Q: What does HSE06 ΔSCF on r2SCAN+rVV10 geometries give for a surface Ga atom (bonded to 3 O, and to N of the adsorbate; 1.9 Å below the adsorbate-free surface's top heavy atom) beside reacted ZrCp(NMe2)3 (split into C9H17N2Zr (on O and Zn) and C2H6N (on Ga)) on bare amorphous InGaZnO4 substrate (surface coverage 0.86 nm⁻²) (remark: its lab check passed, but had no case like this; one small patch, and a learned potential made the glass; other products may be lower)?
A: The binding energy offset of the gallium 2p3/2 photoemission peak from the substrate's own peak is -0.25 eV.